First-principles data

Task: estimate the MACE-MPA-0+D3(BJ) (machine-learned potential) result for a nanosheet of Al1 In5 Se3 Te3.
Answer: E<sub>form</sub> -0.33 eV per atom